First-principles data

We ran transition-state theory on HSE06-D3(BJ)//r²SCAN+rVV10 on the reaction C10H23Si* + H2 → C10H24Si + H* at a full inhibitor layer of (dimethylamino)dimethyl(octyl)silane (bound by SiMe2(nOct)(NMe2) + H* → SiC10H23* + C2H7N; 2.8 per nm²) on amorphous SiO₂ with 4.1 OH/nm² (A = 1.45 nm², P = 10 Pa) (remark: r2SCAN+rVV10 missed its lab check on layers' densities and losses; crowded by its periodic images; one patch of a glass that a learned potential made; the reference surface relaxed to a lower form; the slab has a lower form) and found that its Arrhenius activation energy E_a with the adsorbed state as initial state, T = 250 °C is 2.41 eV, its log10 of the first-order rate constant for reaction of the adsorbed species, in s⁻¹, at 250 °C is -12.3, its common logarithm of the rate coefficient for the reverse process (per second) at 250 °C is -2.8 and its log10 of the reaction probability at 250 °C is -26.5.
We ran transition-state theory on r²SCAN+rVV10 on the reaction C6H5* + H2 → C6H6 + H* at a full inhibitor layer of C6H6 (bound by C6H6 → C6H5* + ½ H2; 2.7 per nm²) on bare (110) face of tungsten (A = 1.48 nm², P = 10 Pa) (remark: this method missed its lab check on layers' densities and losses; a lower path may exist; the saddle may be that of another motion) and found that its Arrhenius activation energy E_a with the adsorbed state as initial state, T = 250 °C is 0.50 eV, its log10(A / s⁻¹) for the reaction from the adsorbed state at 250 °C is 11.2, its log10 of the first-order rate constant for reaction of the adsorbed species, in s⁻¹, at 250 °C is 6.3, its common logarithm of the rate coefficient for the reverse process (per second) at 250 °C is -0.7 and its log10 of the reaction probability at 250 °C is -12.7.
We ran transition-state theory on ωB97M-V//r²SCAN+rVV10 on the reaction Mo(CO)6 → MoC6O6* (in which the surface's O-H bond parts) on hydroxylated monoclinic HfO2(-111), with 2.3 terminal OH and 2.3 bridging OH per nm² (1.31 nm² cell, gas at 10 Pa) (remark: r2SCAN+rVV10 missed its lab check on sticking probabilities) and found that its Arrhenius activation energy E_a with the adsorbed state as initial state, T = 250 °C is 0.77 eV, its log10 of the first-order rate constant for reaction of the adsorbed species, in s⁻¹, at 250 °C is 4.3, its common logarithm of the rate coefficient for the reverse process (per second) at 250 °C is 5.9 and its log10 of the gross forward rate per site in s⁻¹ at 250 °C, not corrected for the reverse reaction is -0.9.
We ran transition-state theory on r²SCAN+rVV10 on the reaction Ru(tmm)(CO)3 → Ru(tmm)(CO)2* + CO* (Ru(tmm)(CO)3 = tricarbonyl(trimethylenemethane)ruthenium) at a full inhibitor layer of benzaldehyde (bound by benzaldehyde → benzaldehyde*; 2.2 per nm²), less one molecule per cell, on clean TiN(100) surface (A = 1.78 nm², P = 10 Pa) (remark: not checked against measurements; a higher saddle may lie on the way; from a constrained structure, not a true saddle; with estimated vibrations) and found that its Arrhenius activation energy E_a with the adsorbed state as initial state, T = 250 °C is 0.74 eV, its log10(A / s⁻¹) for the reaction from the adsorbed state at 250 °C is 13.1, its log10 of the first-order rate constant for reaction of the adsorbed species, in s⁻¹, at 250 °C is 5.9, its common logarithm of the rate coefficient for the reverse process (per second) at 250 °C is 6.3 and its log10 of the gross forward rate per site in s⁻¹ at 250 °C, not corrected for the reverse reaction is 0.9.
We ran transition-state theory on rev-vdW-DF2//r²SCAN+rVV10 on the reaction RuO4 → RuO3* + O* at a full inhibitor layer of 1-octanethiol (bound by OctSH → C8H17S* + ½ H2; 5.7 per nm²) on bare (0001) face of ruthenium (A = 1.57 nm², P = 10 Pa) (remark: not checked against measurements; from a constrained structure, not a true saddle; the adsorbed precursor is ionized, so this holds only at about one per cell; the inhibitors move aside, over an unknown barrier; the rate leaves out the wait in a deeper state, so may be far too fast; the top may be a constrained point on the way into the layer; with estimated vibrations) and found that its Arrhenius activation energy E_a with the adsorbed state as initial state, T = 250 °C is 1.01 eV and its log10 of the first-order rate constant for reaction of the adsorbed species, in s⁻¹, at 250 °C is 2.3.
When the reaction Rh(acac)3 → C15H20O6Rh* + H* (by C-H scission; Rh(acac)3 = tris(acetylacetonato)rhodium) on bare (111) face of copper (A = 1.48 nm², P = 10 Pa) is calculated with transition-state theory on r²SCAN+rVV10 (remark: this method missed its lab check on sticking probabilities; a lower, reacted state exists), the Arrhenius activation energy E_a with the adsorbed state as initial state, T = 250 °C is 0.46 eV, the log10(A / s⁻¹) for the reaction from the adsorbed state at 250 °C is 12.2, the log10 of the first-order rate constant for reaction of the adsorbed species, in s⁻¹, at 250 °C is 7.8, the common logarithm of the rate coefficient for the reverse process (per second) at 250 °C is 5.6 and the log10 of the reaction probability at 250 °C is -2.8.